crystal  symmetry  system  theory  calculated largest Eg near the Fermi energy [eV]  calculated gap between the highest occupied and lowest unoccupied levels [eV]
Cd5ZnS2Se4  P31m  V_Se^× center (site 1 of 2), 36 atoms per supercell  GW (G₀W₀@r²SCAN)  2.369  2.369